transition-state theory on ωB97M-V//r2SCAN+rVV10 predicts that the reaction O-H* + Hf(NMe2)4 → O-Hf(NMe2)3* + HNMe2 (Hf(NMe2)4 = tetrakis(dimethylamido)hafnium) at a full inhibitor layer of 1-octanethiol (bound by OctSH + OH* → C8H17S* + H2O; 4.2 per nm²) on a-HfO<sub>2</sub> with a surface OH coverage of 6.7 per nm² (1.19 nm² supercell, gas pressure 10 Pa) (remark: not checked against measurements; from a constrained structure, not a true saddle; one patch of a glass that a learned potential made; the final products' energy is unknown; with estimated vibrations) has a log10 of the net rate per site in s⁻¹ at 150 °C, ignoring competing reactions of -56.1, a log10 of the net rate per site in s⁻¹ at 250 °C, ignoring competing reactions of -46.5 and a log10 of the net rate per site in s⁻¹ at 350 °C, ignoring competing reactions of -39.8.